Simulation summary

r2SCAN+rVV10 gives trigonal Mg2ZnAs2 (space group P3m1, No. 156) a shear modulus of 32 GPa and a Young's modulus of 83 GPa.